Calculated properties

tetragonal ZrO₂, ε_[001] = +1%, uniaxial; MS-B86bl; calculated band gap 4.4 eV; vs lab value: unstrained ZrO2 (tetragonal, P42/nmc): band gap 5.8 eV
La3Y3InGa2Ge3 (space group C2); PBEsol; ΔHf -0.8 eV/atom